First-principles data

Q: What does HSE06 on r²SCAN geometries give for an In atom (with a share of the trapped electrons; neighbours O at 2.05, 2.23, 2.25 and 2.27 Å; nearest metal Ga at 2.84 Å; 1.78 Å from the defect) at an O vacancy with one H 2.0 Å away (charge -1; as H on metal; the missing O was bonded to 3 In and 1 Ga; the metals nearest to the vacant site are Ga at 1.8 Å, In at 1.8 Å, In at 2.2 Å, In at 2.4 Å and Ga at 3.8 Å) in amorphous 3:2:1 indium-gallium-zinc oxide (remark: such values missed their lab check, which had only other elements; a learned potential made the glass; it may ionize in a larger cell; metals trap two of the electrons, and in HSE06 such forms are almost never as stable as charge +1; the sign means little, as η is near 1)?
A: The C_Q(¹¹⁵In) is -183 MHz and the asymmetry parameter of the nuclear quadrupole interaction is 0.91.

Task: estimate the HSE06 on r²SCAN geometries result for an In atom (bonded to 5 O; 2.49 Å from the defect) at interstitial H (charge -1; as a hydroxyl; nearest metals In at 2.5 Å, In at 2.5 Å, In at 2.6 Å, In at 2.8 Å and In at 3.2 Å) in amorphous indium-gallium oxide (3:1 In:Ga) (remark: such values missed their lab check, which had only other elements; a learned potential made the glass; metals trap two of the electrons, and in HSE06 such forms are almost never as stable as charge +1; includes a lasting rearrangement of the glass).
Answer: C_Q(¹¹⁵In) 348 MHz

Q: What does LAK on r²SCAN geometries give for an In atom (bonded to 7 O; to 6 O without the defect; 2.68 Å from the defect) at interstitial H (charge -1; as a hydroxyl; nearest metals Zn at 2.2 Å, Zn at 2.4 Å, Zn at 2.5 Å, In at 2.7 Å and In at 2.7 Å) in amorphous indium-zinc oxide (1:2 In:Zn) (remark: such values missed their lab check, which had only other elements; a learned potential made the glass; metals trap two of the electrons, and in HSE06 such forms are almost never as stable as charge +1; includes a lasting rearrangement of the glass)?
A: The C_Q(¹¹⁵In) is -144 MHz.

Task: estimate the HSE06 on r²SCAN geometries result for an In atom (bonded to 5 O; 3.05 Å from the defect) at an O vacancy (charge +2; the missing O was bonded to 2 In and 1 Zn; nearest metals Zn at 2.3 Å, In at 2.3 Å, In at 2.8 Å, In at 3.1 Å and In at 3.2 Å) in amorphous In-Ga-Zn oxide (In:Ga:Zn = 2:1:3) (remark: such values missed their lab check, which had only other elements; a learned potential made the glass).
Answer: C_Q(¹¹⁵In) 292 MHz

Q: What does LAK on r²SCAN geometries give for an In atom (bonded to 5 O; to 6 O without the defect; 2.31 Å from the defect) at an O vacancy (charge +2; the missing O was bonded to 3 In; nearest metals In at 2.3 Å, In at 2.4 Å, In at 3.3 Å, In at 3.4 Å and In at 4.0 Å) in a-In2O3 (remark: such values missed their lab check, which had only other elements; a learned potential made the glass; includes a lasting rearrangement of the glass; the sign means little, as η is near 1)?
A: The C_Q(¹¹⁵In) is 212 MHz.

Task: estimate the LAK on r²SCAN geometries result for an In atom (with a share of the trapped electrons; neighbours O at 2.13, 2.19, 2.19 and 2.22 Å; nearest metal In at 3.01 Å; 1.68 Å from the defect) at an O vacancy (charge 0; the missing O was bonded to 3 In; nearest metals In at 1.7 Å, In at 1.9 Å, In at 2.0 Å, In at 3.6 Å and Zn at 3.7 Å) in amorphous 3:1:1 indium-gallium-zinc oxide (remark: such values missed their lab check, which had only other elements; a learned potential made the glass).
Answer: C_Q(¹¹⁵In) -162 MHz and asymmetry parameter of the nuclear quadrupole interaction 0.18

Task: estimate the HSE06 on r²SCAN geometries result for an In atom (bonded to 6 O at 2.12 to 2.37 Å) in amorphous indium-zinc oxide (2:1 In:Zn) (defect-free, quenched sample 4) (remark: such values missed their lab check, which had only other elements; a learned potential made the glass).
Answer: C_Q(¹¹⁵In) 241 MHz

Task: estimate the DFT-r2SCAN result for an In atom (with a share of the trapped electrons; neighbours O at 2.13, 2.15, 2.18 and 2.20 Å; nearest metal In at 2.77 Å; 2.04 Å from the defect) at an O vacancy with one H 2.6 Å away (charge -1; as H on metal; the missing O was bonded to 3 In; the metals nearest to the vacant site are In at 1.5 Å, In at 2.0 Å, In at 2.3 Å, Ga at 3.1 Å and Zn at 3.2 Å) in amorphous 2:3:1 indium-gallium-zinc oxide (remark: such values missed their lab check, which had only other elements; a learned potential made the glass; metals trap two of the electrons, and in HSE06 such forms are almost never as stable as charge +1).
Answer: C_Q(¹¹⁵In) 175 MHz and asymmetry parameter of the nuclear quadrupole interaction 0.31

Q: What does LAK on r²SCAN geometries give for an In atom (bonded to 6 O; 3.76 Å from the defect) at an O vacancy holding one H (charge +1; as H on metal; the missing O was bonded to 2 In and 1 Ga; nearest metals In at 2.0 Å, Ga at 2.0 Å, In at 2.1 Å, Ga at 3.2 Å and Zn at 3.6 Å) in amorphous 2:1:2 indium-gallium-zinc oxide (remark: such values missed their lab check, which had only other elements; a learned potential made the glass; includes a lasting rearrangement of the glass)?
A: The C_Q(¹¹⁵In) is 105 MHz.

Task: estimate the LAK on r²SCAN geometries result for an In atom (bonded to 5 O; 3.10 Å from the defect) at interstitial H (charge -1; as H on metal; nearest metals Ga at 1.7 Å, Ga at 1.8 Å, Ga at 2.6 Å, Zn at 2.7 Å and In at 3.1 Å) in amorphous 1:4:1 indium-gallium-zinc oxide (remark: such values missed their lab check, which had only other elements; a learned potential made the glass; usually not the lowest form at this charge).
Answer: C_Q(¹¹⁵In) 301 MHz

Task: estimate the DFT-r2SCAN result for an In atom (bonded to 5 O; 3.78 Å from the defect) at an O vacancy (charge 0; the missing O was bonded to 3 In; nearest metals In at 1.6 Å, In at 1.9 Å, In at 2.1 Å, In at 3.6 Å and In at 3.6 Å) in amorphous indium-zinc oxide (5:1 In:Zn) (remark: such values missed their lab check, which had only other elements; a learned potential made the glass).
Answer: C_Q(¹¹⁵In) 232 MHz and asymmetry parameter of the nuclear quadrupole interaction 0.25

Task: estimate the HSE06 on r²SCAN geometries result for an In atom (bonded to 5 O; 3.99 Å from the defect) at an O vacancy (charge 0; the missing O was bonded to 1 In, 1 Ga and 1 Zn; nearest metals Ga at 1.7 Å, In at 1.8 Å, Zn at 1.9 Å, Ga at 3.7 Å and In at 4.0 Å) in amorphous 1:2:1 indium-gallium-zinc oxide (remark: such values missed their lab check, which had only other elements; a learned potential made the glass).
Answer: C_Q(¹¹⁵In) -256 MHz

Task: estimate the DFT-r2SCAN result for an In atom (bonded to 5 O; to 6 O without the defect; 2.40 Å from the defect) at an O vacancy (charge +2; the missing O was bonded to 2 In and 1 Ga; nearest metals Ga at 2.1 Å, In at 2.2 Å, In at 2.4 Å, Ga at 2.9 Å and Ga at 3.4 Å) in amorphous indium-gallium oxide (1:2 In:Ga) (remark: such values missed their lab check, which had only other elements; a learned potential made the glass).
Answer: C_Q(¹¹⁵In) 217 MHz and asymmetry parameter of the nuclear quadrupole interaction 0.73

Task: estimate the LAK on r²SCAN geometries result for an In atom (bonded to 6 O; 3.49 Å from the defect) at an O vacancy holding one H (charge +1; as H on metal; the missing O was bonded to 1 In and 2 Ga; nearest metals Ga at 1.8 Å, Ga at 2.0 Å, In at 2.6 Å, In at 3.3 Å and In at 3.3 Å) in amorphous indium-gallium oxide (2:1 In:Ga) (remark: such values missed their lab check, which had only other elements; a learned potential made the glass).
Answer: C_Q(¹¹⁵In) 254 MHz

Q: What does LAK on r²SCAN geometries give for an In atom (bonded to 6 O; 3.79 Å from the defect) at an O vacancy holding two H (charge 0; as two H on metals; the missing O was bonded to 3 In and 1 Ga; nearest metals Ga at 1.8 Å, In at 2.3 Å, In at 2.4 Å, In at 2.5 Å and In at 3.6 Å) in amorphous In-Ga-Zn oxide (In:Ga:Zn = 10:1:1) (remark: such values missed their lab check, which had only other elements; a learned potential made the glass; includes a lasting rearrangement of the glass)?
A: The C_Q(¹¹⁵In) is 232 MHz.

Q: What does LAK on r²SCAN geometries give for an In atom (neighbours O at 2.01, 2.09, 2.13, 2.14 and 2.32 Å; nearest metal In at 3.13 Å; 2.61 Å from the defect) at interstitial H (charge +1; as a hydroxyl; nearest metals Zn at 2.6 Å, In at 2.6 Å, In at 2.7 Å, In at 2.7 Å and In at 2.8 Å) in amorphous 5:1:3 indium-gallium-zinc oxide (remark: such values missed their lab check, which had only other elements; a learned potential made the glass)?
A: The C_Q(¹¹⁵In) is 238 MHz and the asymmetry parameter of the nuclear quadrupole interaction is 0.89.

Q: What does DFT-r2SCAN give for an In atom (bonded to 5 O; 2.65 Å from the defect) at an O vacancy holding two H (charge +2; as one H on metal and a hydroxyl; the missing O was bonded to 3 In; nearest metals In at 1.9 Å, In at 2.3 Å, In at 2.7 Å, Zn at 3.3 Å and Zn at 3.4 Å) in amorphous indium-zinc oxide (1:1 In:Zn) (remark: such values missed their lab check, which had only other elements; a learned potential made the glass; includes a lasting rearrangement of the glass)?
A: The C_Q(¹¹⁵In) is -231 MHz and the asymmetry parameter of the nuclear quadrupole interaction is 0.31.

Q: What does HSE06 on r²SCAN geometries give for an In atom (neighbours O at 2.10, 2.20, 2.25 and 2.27 Å; H at 1.78 Å; nearest metal Zn at 2.95 Å; 1.78 Å from the defect) at an O vacancy holding one H (charge -1; as H on metal; the missing O was bonded to 1 In, 1 Ga and 2 Zn; nearest metals Zn at 1.5 Å, Ga at 1.7 Å, Zn at 2.0 Å, In at 2.6 Å and Ga at 3.5 Å) in amorphous 1:3:6 indium-gallium-zinc oxide (remark: such values missed their lab check, which had only other elements; a learned potential made the glass; metals trap two of the electrons, and in HSE06 such forms are almost never as stable as charge +1)?
A: The C_Q(¹¹⁵In) is -365 MHz and the asymmetry parameter of the nuclear quadrupole interaction is 0.46.

Task: estimate the LAK on r²SCAN geometries result for an In atom (with a share of the trapped electrons; neighbours O at 2.10, 2.17, 2.20, 2.24 and 2.32 Å; nearest metal In at 2.86 Å; 1.98 Å from the defect) at an O vacancy with one H 2.6 Å away (charge -1; as H on metal; the missing O was bonded to 2 In and 2 Zn; the metals nearest to the vacant site are In at 1.6 Å, In at 2.0 Å, Zn at 2.2 Å, Zn at 2.3 Å and Ga at 3.4 Å) in amorphous InGaZnO4 of low density (5.24 g/cm³) (remark: such values missed their lab check, which had only other elements; a learned potential made the glass; metals trap two of the electrons, and in HSE06 such forms are almost never as stable as charge +1).
Answer: C_Q(¹¹⁵In) 181 MHz and asymmetry parameter of the nuclear quadrupole interaction 0.65

Task: estimate the HSE06 on r²SCAN geometries result for an In atom (bonded to 6 O at 2.17 to 2.30 Å) in amorphous In-Ga oxide (In:Ga = 1:1) (defect-free, quenched sample 8) (remark: such values missed their lab check, which had only other elements; a learned potential made the glass).
Answer: C_Q(¹¹⁵In) -204 MHz

Q: What does LAK on r²SCAN geometries give for an In atom (bonded to 6 O; 3.72 Å from the defect) at an O vacancy with one H 2.3 Å away (charge -1; as H on metal; the missing O was bonded to 3 In and 1 Ga; the metals nearest to the vacant site are Ga at 1.8 Å, In at 2.1 Å, In at 2.3 Å, In at 2.7 Å and Zn at 3.0 Å) in amorphous 3:1:2 indium-gallium-zinc oxide (remark: such values missed their lab check, which had only other elements; a learned potential made the glass; the structure isn't a minimum in HSE06; it may ionize in a larger cell; metals trap two of the electrons, and in HSE06 such forms are almost never as stable as charge +1)?
A: The C_Q(¹¹⁵In) is -293 MHz.

Q: What does HSE06 on r²SCAN geometries give for an In atom (bonded to 5 O; 2.94 Å from the defect) at an O vacancy holding two H (charge +2; as one H on metal and a hydroxyl; the missing O was bonded to 2 In and 1 Ga; nearest metals Ga at 1.8 Å, In at 2.3 Å, In at 2.4 Å, Zn at 3.4 Å and Zn at 3.7 Å) in amorphous 5:1:6 indium-gallium-zinc oxide (remark: such values missed their lab check, which had only other elements; a learned potential made the glass)?
A: The C_Q(¹¹⁵In) is 180 MHz.

Task: estimate the DFT-r2SCAN result for an In atom (bonded to 5 O at 2.07 to 2.44 Å) in amorphous In-Ga-Zn oxide (In:Ga:Zn = 4:1:1) (defect-free, quenched sample 6) (remark: such values missed their lab check, which had only other elements; a learned potential made the glass).
Answer: C_Q(¹¹⁵In) 179 MHz and asymmetry parameter of the nuclear quadrupole interaction 0.57